* ClFRb in I4/mmm: HSE06+BSE binding energy of the lowest zero-momentum exciton 3.533 eV, lowest bright exciton energy 3.683 eV
* KCoO2 in P4/nmm, +2% biaxial strain in the (001) plane, other dimensions held: r²SCAN (remark: not the ground state; without LO-TO splitting) maximum zone-center phonon frequency (no LO-TO splitting) 773 cm-1
* YZn5Sb in P4/mmm: GGA-PBEsol V/N 19.5 Å^3/atom
* As₂Ga₂In₅P₅ in R3m, at p = 1 GPa: DD-RSH-CAM calculated direct band gap 0.961 eV
* Cl₄SeTeZn₄ in C2/m: HSE06+D3(BJ) (remark: doubtful: it relaxed to a cell whose proportions differ from the given one's by over 8%) V/N 20.9 Å^3/atom
* ordered K₀.₅Na₁.₅O in P4̄m2: GGA-PBEsol enthalpy of formation -1.15 eV/atom
* CrHf₂N in Immm: HSE06 (remark: doubtful: it relaxed to a cell whose proportions differ from the given one's by over 8%) lowest zone-center optical phonon frequency (negative if imaginary) 122.6 cm-1
* ordered Sc₀.₂₅In₀.₂₅Al₀.₅N in P4̄m2, at p = 15 GPa: r²SCAN lowest zone-center optical phonon frequency (negative if imaginary) 108.3 cm-1, direction-averaged lattice contribution to the thermal conductivity at 300 K 67.27 W/(m·K), phonon thermal conductivity κ_ph in the plane normal to c at 300 K 90.17 W/(m·K), κ_L,c(300 K) 21.49 W/(m·K), mean phonon thermal conductivity κ_ph at 300 K, excluding phonon-isotope scattering 67.53 W/(m·K)
* Se₂Sn₃Te in P2₁/m: r²SCAN (remark: doubtful) average distance from each atom to its closest neighbor 2.976 Å, c lattice constant 10.76 Å
* MnNi3S4 in P-43m: r²SCAN density of states N(E) averaged over approximately E_F ± 0.2 eV 0.511 states/eV per atom
* AgGa₃Sc₂ in Pmm2, at p = 12 GPa: r²SCAN lowest zone-center optical phonon frequency (negative if imaginary) 88.64 cm-1
* MgNSc₂ in R3̄m: MACE-MPA-0 (machine-learned potential) (remark: without LO-TO splitting) maximum zone-center phonon frequency (no LO-TO splitting) 389 cm-1